First-principles data

At the ωB97M-V/SMD//B3LYP-D4 level, H3PO4 attack on a WO2(OH)-OWO2OH cluster representing WO3 with W–O bond rupture in aqueous medium (6 extra explicit H2O, [etchant] = 1 M, incoming ligand coordinates to the metal first) (remark: this method missed its lab check; the vibrations don't confirm a saddle; includes the metal's uptake of water; the metal may hold too few waters; forms with a further bridge, which can be much lower, were left out) shows an electronic energy of the second transition state relative to the separated reactants (W-O breaks) of -108.6 kJ/mol.
According to ωB97M-V/SMD//B3LYP-D4, the aqueous cleavage of the Zn-O bond of Zn(OH)(H2O)2-OZn(OH)(H2O)2 (a cluster model of an oxide of In, Ga, Zn or Sn, such as IGZO or ITO) by NH2OH (by its O) (3 extra explicit H2O, [etchant] = 1 M, incoming ligand coordinates to the metal first) (remark: this method missed its lab check; includes the metal's uptake of water; the metal may hold too few waters; forms with a further bridge, which can be much lower, were left out) has an electronic energy of the second transition state relative to the separated reactants (Zn-O breaks) of -54.1 kJ/mol and an electronic energy of the product complex relative to the separated reactants of -67.5 kJ/mol.
At the ωB97M-V/SMD//B3LYP-D4 level, the oxidative attack of H2O2 on the Zn–Se bond of the Zn(OH)(H2O)2–SeH cluster model of ZnSe in water (1 M etchant, +3 explicit H2O, multi-step oxidation) (remark: this method missed its lab check; probably too high, as this functional overestimates saddles with a long O-O bond; includes the metal's uptake of water; the metal may hold too few waters) shows an electronic energy of the second transition state relative to the separated reactants (Se-O forms, Zn-Se breaks, O-O breaks and H transfer) of 43.6 kJ/mol.
According to ωB97M-V/SMD//B3LYP-D4, aqueous F⁻-induced Si–Si bond cleavage in SiH3–SiH3, a cluster model for silicon (no explicit water beyond the model, etchant concentration 1 mol·L⁻¹, associative mechanism) (remark: this method missed its lab check; no saddle was found, so a constrained structure stands in for it; with so few waters the separated reactants lie too high, so the etchant seems too reactive) has an electronic energy of the second transition state relative to the separated reactants (Si-Si breaks) of -5.6 kJ/mol.
According to ωB97M-V/SMD//B3LYP-D4, Si–H hydrolysis of SiH3-H (aqueous, NH3-assisted) (associative attack at 1 molar etchant, with 3 more water molecules included explicitly) (remark: this method missed its lab check; no saddle was found, so a constrained structure stands in for it) has an electronic energy of the second transition state relative to the separated reactants (Si-H breaks) of 56.6 kJ/mol.